## wurtzite aluminum nitride (P63mc, no. 186), hydrogen interstitial paired with zirconium substituting for aluminum (H_i–Zr_Al), defect charge 0, Cs point symmetry
PBEsol at r2SCAN's lattice results
average H–Al bond length over 2 bonds to the defect H: 1.824 Å